DFT results

a 5-atom Mo cluster on monolayer WSe2, lowest form found, unreacted with the surface by r2SCAN+rVV10 (remark: this method missed its lab check) => −E_form per atom of the adsorbed cluster, relative to isolated adatoms (positive = stable) 2.17 eV, energy per metal atom referenced to the bulk phase of the metal 3.09 eV, Eb/n relative to isolated gas-phase atoms (positive = bound) 2.90 eV
H interstitial in amorphous InGaZnO₄ (cooling rate 3 K/ps), average of all samples by r²SCAN (remark: a learned potential made the glass; not checked against measurements; the RPA puts such levels lower in energy) => thermodynamic transition level (+1/-1) below EC (most favorable site per charge state, only hydride configurations at q = -1) -1.04 eV
TiSi₂ (Fddd), germanium diffusion by exchange with a vacancy, on the Si sublattice, in a pair with one Si vacancy, cell setting with a < b < c by r²SCAN (remark: not checked against measurements; activation energies built on it missed their lab check) => in-plane migration barrier, (001) plane 0.56 eV, upper bound on the 3D migration barrier 0.80 eV, highest saddle-point energy for solute jumps, relative to the most stable solute–vacancy pair 0.37 eV
clean Co(0001), reaction [C4H9S]* + MoO2Cl2 → Cl* + [C4H9S]MoO2Cl at a full inhibitor layer of butanethiol (bound by BuSH → C4H9S* + ½ H2; 6.1 per nm²), surface cell area 1.47 nm², p = 10 Pa by transition-state theory on rev-vdW-DF2//r2SCAN+rVV10 (remark: not checked against measurements; from a constrained structure, not a true saddle; the top may be a constrained point on the way into the layer; with estimated vibrations) => activation energy for reaction out of the adsorbed state from the Arrhenius equation at 400 °C 2.86 eV, log10(k/s⁻¹) from the adsorbed state at 400 °C -9.3, log10 of the reverse rate constant in s⁻¹ at 400 °C 1.8, log10 of the probability of reaction per gas-surface collision at 400 °C -23.4
amorphous Ga2O3, Ga atom (bonded to 5 O; 3.53 Å from the defect) at an O vacancy (charge +2; the missing O was bonded to 3 Ga; nearest metals Ga at 2.4 Å, Ga at 2.4 Å, Ga at 3.0 Å, Ga at 3.2 Å and Ga at 3.5 Å) by LAK on r2SCAN geometries (remark: such values missed their lab check; a learned potential made the glass; includes a lasting rearrangement of the glass) => C_Q (e²qQ/h) of ⁷¹Ga -21.1 MHz
P-doped 2H-WS₂ (P63/mmc) with 1.56% of S sites substituted (5.7×10²⁰ cm⁻³), charge-neutral periodic doped supercell of the layered bulk, at the pristine r2SCAN+rVV10 lattice parameters by r2SCAN on r2SCAN+rVV10 geometries (remark: the same calculation in HSE06 missed its lab check) => relative spin-orbit correction to the hole conductivity mass (host bands held rigid, equal hole density) 1 %
CH₃_S defect in free-standing single-layer 2H-MoS₂ by rev-vdW-DF2 (remark: the same atoms are lower as another defect; a lower bound, as the guest's own compounds aren't counted; not checked against measurements) => E_f(q=0) under Mo-rich conditions with graphite and H₂ gas as the C and H references 1.78 eV, E_f(q=0) under S-rich conditions with graphite and H₂ gas as the C and H references 3.11 eV
gas-phase reaction RuO4 + B(OH)(OSiH3)2 → RuO3(OB(OSiH3)2)(OH), second reactant: a molecular model of boron's hydroxyl; surface modeled: silica by ωB97M-V//ωB97X-D3(BJ) (remark: not checked against measurements; a species has a lower, rearranged form) => enthalpy of reaction at 298 K 112.9 kJ/mol, Gibbs free energy of reaction at 100 °C and 1 bar 172.4 kJ/mol, Gibbs free energy of reaction at 200 °C and 1 bar 189.4 kJ/mol, Gibbs free energy of reaction at 300 °C and 1 bar 206.4 kJ/mol, Gibbs free energy of reaction at 400 °C and 1 bar 223.3 kJ/mol
gas-phase dissociative electron attachment e⁻ + MoMeCl2 → MoMeCl⁻ + Cl by PBE0-D3(BJ)//ωB97X-D3(BJ) (remark: not checked against measurements) => 0 K thermochemical limit for the reaction 2.57 eV
Pt⁺ + CO + 2e⁻ product channel in the electron ionization of gas-phase Pt(CO) by B2GP-PLYP-D3(BJ)//ωB97X-D3(BJ) (remark: not checked against measurements; includes a large, rough spin-orbit shift) => 0 K thermochemical limit for the reaction 11.97 eV
amorphous InGaZnO_x (In/Ga/Zn molar ratio 1/1/2), In atom (bonded to 6 O; 3.34 Å from the defect) at interstitial H (charge -1; as H on metal; nearest metals Ga at 1.6 Å, Zn at 1.9 Å, Zn at 2.3 Å, In at 3.0 Å and Zn at 3.2 Å) by r²SCAN (remark: such values missed their lab check, which had only other elements; a learned potential made the glass; usually not the lowest form at this charge; includes a lasting rearrangement of the glass) => nuclear quadrupole interaction constant C_Q(¹¹⁵In) -250 MHz, EFG asymmetry parameter η 0.51
vacant O site near the boundary between non-crystalline HfO₂ and non-crystalline InGa₃Zn₂O₈, within non-crystalline HfO₂, 1.0 Å from interface no. 1 by HSE (remark: one site in one model; shallow levels aren't counted; includes a wider rearrangement of the stack; a lower structure may be missing) => Fermi-level-independent charge state in the band gap of amorphous InGa₃Zn₂O₈ 2 e
(0001) plane of low quartz (α-SiO₂) with a silanol number of 9.7 OH/nm² (all geminal), ordered monolayer of the aminosilane C16H37NSi (O-H* + R-SiMe2(NMe2) → O-SiMe2R* + HNMe2, R = dodecyl), 1.95 × 10¹⁴ molecules/cm², 2 per cell by rev-vdW-DF2 (remark: this kind of calculation missed its lab check; such changes were mostly too negative) => work function change upon coating (vacuum level shift, no band bending) -0.89 eV
SiOH_ads on molybdenum (111) by rev-vdW-DF2 => net charge of the adsorbed species by Bader analysis -0.57 e, work function shift on adsorption at 1 adsorbate per 1.2 nm² -0.08 eV, harmonic ν_max of the adsorbate 3568 cm⁻¹
beta-Si₃N₄ (P6₃/m), complex of silicon-site aluminum and silicon-site carbon, charge -1, Cs symmetry, local vibrational mode: the 2nd highest of 2, in a phonon gap by r²SCAN (remark: its lab check passed, but had no case like this) => harmonic vibrational frequency shift on substituting ¹³C for the defect's ¹²C -6.7 cm⁻¹
SiH_ads on nickel (111) by r2SCAN+rVV10//rev-vdW-DF2 (remark: the same calculation in rev-vdW-DF2 missed its lab check) => formation energy referenced to gas-phase SiH₄ and H₂ -1.13 eV
isolated neutral K–Sb diatomic system, ΔE = E_pair − ΣE_atom, lowest electronic state identified by scalar-relativistic PBE0 (remark: not checked against measurements) => potential energy of interaction with the atoms 2 Å apart 4.398 eV, potential energy of interaction with the atoms 2.2 Å apart 2.297 eV, potential energy of interaction with the atoms 2.4 Å apart 0.738 eV, potential energy of interaction with the atoms 2.6 Å apart -0.157 eV, potential energy of interaction with the atoms 2.8 Å apart -0.753 eV
one Cu atom on unsupported monolayer h-BN with one missing N atom, adatom arriving from the upper side, at its relaxed position by r2SCAN+rVV10 => net Bader charge of Cu -0.08 e, Hirshfeld-partitioned spin magnetization on Cu 0.00 μB, total magnetization 0 μB, minimum Cu–B distance 1.95 angstrom
Si(100)-2×1 saturated with one NH₂ and one H per dimer (NH₂ groups aligned on one side of the row), band of the symmetric N-H stretch of NH2 bonded to Si (3 modes per cell) at the reacting site before the step N-H* + SiMe3(NMe2) → N-SiMe3* + HNMe2, cell area 1.2 nm² by GGA-PBEsol (remark: not checked against measurements) => integrated IR absorption intensity per cell, polarised along the surface normal 12 km/mol
the gas-phase dissociation SnMe(NMe2) → Sn(NMe2) + CH3 by CCSD(T)//ωB97X-D3(BJ) (remark: not checked against measurements) => BDE at 0 K 2.46 eV
RuAl (Pm3̄m), unsupported 1.04-nm-thick nanosheet with (100) faces, made, 7-atomic-layer slab, Al termination on both surfaces, ordered Cl overlayer adsorbed on the upper one at a coverage of 5.6 atoms/nm² by PBEsol on rescaled r2SCAN geometries (remark: not checked against measurements) => chlorine adsorption energy ΔE_ads per adatom (referenced to ½ Cl₂, negative if favorable, without zero-point correction) -2.45 eV
monoclinic HfO₂, native oxygen interstitial, μ_tot(q = -1) = 1 μB, μ_tot(q = -2) = 0 μB by r²SCAN (remark: one charge is never the lowest (negative U); this method missed its lab check) => trap level Et − Ev (−/2−) 1.39 eV, trap depth Ec − Et (−/2−) 3.19 eV
HCl adsorbed on GaN(10-10), with one NH2 on each top Ga and one H on each top N, coverage 1.01 per nm², intact by r2SCAN+rVV10 (remark: not checked against measurements; at best metastable, as a reacted form is lower in r2SCAN+rVV10) => energy of adsorption, negative when adsorption is favorable -0.21 eV
surface reaction Al(CH₃CH(CH₂)CH₃)3I(ads) + ScI₂(ads) → Al(CH₃CH(CH₂)CH₃)2I(ads) + Sc(CH₃CH(CH₂)CH₃)I2(ads) on Al₃Sc(111) with Al/Sc termination by optB88-vdW//rev-vdW-DF2 (remark: the same calculation in rev-vdW-DF2 missed its lab check; an adsorbate has partly split; the saddle is only one stage's, and another may be higher; the barrier may be too low, as DFT didn't follow the whole path; DFT didn't follow the whole path) => ΔE‡ from the separately adsorbed reactants 0.26 eV
O in-diffusion at Co/Si-terminated CoSi(100), O areal density 1.3 nm⁻², from the energetically preferred site in the top 2.15 Å to that 2.15–4.3 Å below the surface by BEEF-vdW + harmonic transition-state theory on rescaled rev-vdW-DF2 geometries and vibrations (remark: not checked against measurements; a lower route may have been missed) => log₁₀(k/s⁻¹) at 200 °C -1.9, log₁₀(k/s⁻¹) at 300 °C 0.7, log₁₀(k/s⁻¹) at 400 °C 2.6
gas-phase reaction YCp2Br → YCp2 + Br by r2SCAN-D4//PBE0-D3(BJ) (remark: not checked against measurements) => bond-breaking enthalpy at 298 K 473.4 kJ/mol
the gas-phase dissociative electron attachment e⁻ + SiH3(OCH2CF3) → SiH3 + OCH2CF3⁻ by PBE0-D3(BJ)//ωB97X-D3(BJ) (remark: not checked against measurements) => 0 K thermochemical limit for the reaction 2.13 eV
gaseous RhMeCl2, name: dichloro(methyl)rhodium by ωB97M-V//ωB97X-D3(BJ) => Rh 4d contribution to the orbital occupied by the extra electron at the optimized anion geometry 78 %, Cl 3p contribution to the orbital occupied by the extra electron at the optimized anion geometry 13 %, Rh 5s contribution to the orbital occupied by the extra electron at the optimized anion geometry 6 %, RMS radius of the excess-electron orbital in the relaxed anion 1.4 angstrom
Li₂RhGa (F4̄3m), Fuchs–Sondheimer p = 0, no grain-boundary scattering, averaged over orientations by PBEsol + a Boltzmann size-effect model (remark: not checked against measurements; its bulk resistivity comes from a calculation that missed its lab check) => resistivity of a 5 nm wide square wire at 295 K 25.8 uOhm cm, resistivity of a 10 nm wide square wire at 295 K 16.7 uOhm cm, resistivity of a 20 nm wide square wire at 295 K 12.0 uOhm cm, resistivity of a 50 nm wide square wire at 295 K 9.32 uOhm cm
the gas-phase dissociative electron attachment e⁻ + IrCp(thf) → Ir(thf) + Cp⁻, thf: tetrahydrofuran by ωB97M-V//ωB97X-D3(BJ) (remark: not checked against measurements; includes a large, rough spin-orbit shift; a ground state's spin is unsure) => 0 K thermochemical limit for the reaction 1.76 eV
aqueous conversion of [Zn(C2H3N)(H2O)5]²⁺ (octahedral, singlet, ligand bound by 1 N) to [Zn(C2H3N)(H2O)4]²⁺ (trigonal bipyramidal, singlet, ligand bound by 1 N), balanced by liquid water; ligand, in any protonation state: acetonitrile by PBE0-D3(BJ)/SMD//B3LYP-D4 with no outer waters (remark: not checked against measurements) => standard-state Gibbs free energy change (25 °C) 11.0 kJ/mol
bond-breaking step that turns adsorbed CH₂CCCHCHC into adsorbed CHCCCHCHC plus hydrogen adatom on Ni/Si-terminated NiSi(111) by harmonic transition-state theory on optB88-vdW//rev-vdW-DF2 (remark: the same calculation in rev-vdW-DF2 missed its lab check on barriers) => log₁₀ of the forward rate constant kf (s⁻¹) at 200 °C -1.3, log₁₀ of the forward rate constant kf (s⁻¹) at 300 °C 1.3, log₁₀ of the forward rate constant kf (s⁻¹) at 400 °C 3.1, log10(k_rev/s⁻¹) at 300 °C, per site at unit coverages 2.0